ReCs2FBr5 [No. 107] by HISS (remark: not the ground state) => maximum site-projected spin moment 1.719 Bohr magnetons
Al6Pd5 [No. 12] by GAM => DOS within ~0.4 eV of EF 0.330 states/eV per atom
Au6Ag2Ge [Cmmm], neutral Ag-on-Au antisite (next to 2 Ag, 7 Au and 2 Ge), 27-atom cell by r2SCAN (remark: doubtful: the cells may differ in a second way, such as a distortion that only some of them made, so their differences needn't come from the stated change) => DOS within ~0.4 eV of EF 0.300 states/eV per atom
Mg2Si (010) surface [No. 62], d_slab = 10.4 Å by HSE06 (remark: doubtful: it includes the strain energy of another functional's geometry) => surface energy 1.0 J/m²
Tl2SeI4 (101) surface [No. 139], d_slab = 11.7 Å by PET-MAD-S 1.6 (machine-learned potential) => surface energy 0.1 J/m²
Sc3Te4 (001) surface [No. 12], d_slab = 18.8 Å by r2SCAN+D3(BJ)-ATM => work function 4.6 eV
Ti3SiCN [No. 164], neutral point defect B_i, 48-atom simulation cell, with respect to the elemental phases by r2SCAN (remark: doubtful) => formation energy 0.9 eV
InZn6Sr2 [No. 164] by SCAN+rVV10 (remark: doubtful: it includes the strain energy of another functional's geometry) => formation energy from the elements -0.3 eV per atom